Calculated properties

Calculations on Ga4Pd2Pt2Sr3 in #164 with DFT (r2SCAN) yield a hyperbolic spectral bandwidth Δ(ħω) of 0.00 eV and an average interband contribution to Im(ε) in the 800–2500 nm range of 18. With DFT (r2SCAN), we obtain for RuTa5 in #12 a hyperbolic spectral bandwidth Δ(ħω) of 0.00 eV and an average interband contribution to Im(ε) in the 800–2500 nm range of 36. With DFT (r2SCAN), we obtain for NiTiV2 in #99 a hyperbolic spectral bandwidth Δ(ħω) of 0.00 eV and an average interband contribution to Im(ε) in the 800–2500 nm range of 58. Calculations on AlInMg5 in #15 with DFT (r2SCAN) yield a hyperbolic spectral bandwidth Δ(ħω) of 0.00 eV and an average interband contribution to Im(ε) in the 800–2500 nm range of 65. With DFT (r2SCAN), we obtain for Al2Cu4La in #139 a hyperbolic spectral bandwidth Δ(ħω) of 0.00 eV and an average interband contribution to Im(ε) in the 800–2500 nm range of 29. Calculations on BaScZn10 in Pmmm with DFT (r2SCAN) yield a hyperbolic spectral bandwidth Δ(ħω) of 0.00 eV and an average interband contribution to Im(ε) in the 800–2500 nm range of 35. With r2SCAN+rVV10, we obtain for Ni3Te2 in #12 a hyperbolic spectral bandwidth Δ(ħω) of 0.00 eV and an average interband contribution to Im(ε) in the 800–2500 nm range of 28. Calculations on Ca5Pb3Zn in #193 with DFT (r2SCAN) yield a hyperbolic spectral bandwidth Δ(ħω) of 0.00 eV and an average interband contribution to Im(ε) in the 800–2500 nm range of 19.